Calculated properties

Task: estimate the ωB97M-V/SMD//B3LYP-D4 result for the first transition state in the aqueous cleavage of the Si-N bond of Si(OSiH3)3-NHSiH3 (a cluster model of silicon oxynitride) by H3PO4 with H3O⁺ (3 further explicit waters, etchant at 1 mol/L, its parts already together, associative path; at this point: Si-O forms).
Answer: Wiberg index of the scissile Si–N bond to the leaving group 0.52, charge of the central Si in Knizia's intrinsic atomic orbital scheme 1.89 e, IAO-derived partial atomic charge on the N being displaced -0.95 e and Wiberg bond index of the forming Si–O bond 0.17

Task: estimate the ωB97M-V/SMD//B3LYP-D4 result for the second transition state (TS2) for breaking the Si-N bond of the Si3N4 model cluster Si(OH)3-NHSiH3 with HF2⁻(aq) (1 further explicit water, etchant at 1 mol/L, associative path; at this point: 2 H transfers).
Answer: Wiberg index of the scissile Si–N bond to the leaving group 0.57, charge of the central Si in Knizia's intrinsic atomic orbital scheme 1.88 e and IAO-derived partial atomic charge on the N being displaced -1.08 e

Q: What does ωB97M-V/SMD//B3LYP-D4 give for the fourth transition state in the aqueous cleavage of the Si-N bond of SiF3-NHSiH3 (a cluster model of silicon nitride) by acid hydrolysis with H3O⁺ (2 further explicit waters, etchant at 1 mol/L, associative path; at this point: Si-O breaks and H transfer)?
A: The Wiberg index of the scissile Si–N bond to the leaving group is 0.49, the charge of the central Si in Knizia's intrinsic atomic orbital scheme is 1.99 e and the IAO-derived partial atomic charge on the N being displaced is -0.93 e.

Task: estimate the ωB97M-V/SMD//B3LYP-D4 result for the second intermediate in the aqueous cleavage of the Si-N bond of Si(NH2)2-NH in the ring Si(NH2)2NH(SiH2NH) (a cluster model of silicon nitride) by water (helped by H3PO4) (3 further explicit waters, etchant at 1 mol/L, associative path; at this point: adduct).
Answer: Wiberg index of the scissile Si–N bond to the leaving group 0.59 and IAO-derived partial atomic charge on the N being displaced -1.17 e

Task: estimate the ωB97M-V/SMD//B3LYP-D4 result for the first transition state (TS1) of aqueous Si–N bond cleavage by H2O, assisted by NH3, in the Si(OH)2F-NHSiH3 cluster model of silicon nitride (3 further explicit waters, etchant at 1 mol/L, associative path; at this point: Si-O forms and H transfer).
Answer: Wiberg index of the scissile Si–N bond to the leaving group 0.75, charge of the central Si in Knizia's intrinsic atomic orbital scheme 1.90 e, IAO-derived partial atomic charge on the N being displaced -1.19 e and Wiberg bond index of the forming Si–O bond 0.19

Task: estimate the ωB97M-V/SMD//B3LYP-D4 result for the second intermediate in the aqueous cleavage of the Si-N bond of Si(NH2)(OH)2-N(SiH3)2 (a cluster model of silicon nitride) by HF with H3PO4 (3 further explicit waters, etchant at 1 mol/L, its parts already together, associative path; at this point: adduct).
Answer: Wiberg index of the scissile Si–N bond to the leaving group 0.45, charge of the central Si in Knizia's intrinsic atomic orbital scheme 1.89 e, IAO-derived partial atomic charge on the N being displaced -1.10 e and Si-F WBO (newly formed bond) 0.59

Task: estimate the ωB97M-V/SMD//B3LYP-D4 result for the second transition state in the aqueous cleavage of the Si-N bond of Si(OSi(OH)3)(OH)2-NHSiH3 (a cluster model of nitride with silica on it) by OH⁻ with N(CH3)4⁺ (3 further explicit waters, etchant at 1 mol/L, its parts already together, associative path; at this point: H transfer).
Answer: Wiberg index of the scissile Si–N bond to the leaving group 0.50, charge of the central Si in Knizia's intrinsic atomic orbital scheme 1.83 e and IAO-derived partial atomic charge on the N being displaced -1.08 e

Q: What does ωB97M-V/SMD//B3LYP-D4 give for the second transition state in the aqueous cleavage of the Si-N bond of Si(SiH3)2(NH2)-NHSiH3 (a cluster model of silicon-rich nitride) by H3PO4 (3 further explicit waters, etchant at 1 mol/L, associative path; at this point: H transfer)?
A: The Wiberg index of the scissile Si–N bond to the leaving group is 0.69, the charge of the central Si in Knizia's intrinsic atomic orbital scheme is 0.89 e and the IAO-derived partial atomic charge on the N being displaced is -1.04 e.

Q: What does ωB97M-V/SMD//B3LYP-D4 give for transition state 1 of Si-N bond cleavage in SiF3-NHSi(NH2)3, modelling silicon nitride, by HF with the H3O⁺ cation in water (3 further explicit waters, etchant at 1 mol/L, its parts already together, associative path; at this point: Si-F forms and 2 H transfers)?
A: The Wiberg index of the scissile Si–N bond to the leaving group is 0.82, the charge of the central Si in Knizia's intrinsic atomic orbital scheme is 2.06 e, the IAO-derived partial atomic charge on the N being displaced is -1.20 e and the Wiberg bond index of the forming Si–F bond is 0.12.

Q: What does ωB97M-V/SMD//B3LYP-D4 give for the intermediate formed in water when HF cleaves the Si-N bond of SiF3-NHSiH3 (cluster model of Si3N4) (no further explicit waters, etchant at 1 mol/L, associative path; at this point: adduct)?
A: The Wiberg index of the scissile Si–N bond to the leaving group is 0.46, the charge of the central Si in Knizia's intrinsic atomic orbital scheme is 2.08 e and the IAO-derived partial atomic charge on the N being displaced is -0.95 e.

Task: estimate the ωB97M-V/SMD//B3LYP-D4 result for the third transition state in the aqueous cleavage of the Si-N bond of SiF3-N(CH3)2 (a cluster model of SiCN) by H3PO4 (3 further explicit waters, etchant at 1 mol/L, associative path; at this point: H transfer).
Answer: Wiberg index of the scissile Si–N bond to the leaving group 0.45, charge of the central Si in Knizia's intrinsic atomic orbital scheme 1.91 e and IAO-derived partial atomic charge on the N being displaced -0.47 e

Task: estimate the ωB97M-V/SMD//B3LYP-D4 result for the fifth transition state in the aqueous cleavage of the Si-N bond of Si(NHSiH3)2(NH2)-NHSiH3 (a cluster model of silicon nitride) by water (helped by NH3) (3 further explicit waters, etchant at 1 mol/L, associative path; at this point: Si-N breaks).
Answer: Wiberg index of the scissile Si–N bond to the leaving group 0.21, charge of the central Si in Knizia's intrinsic atomic orbital scheme 1.72 e and IAO-derived partial atomic charge on the N being displaced -0.97 e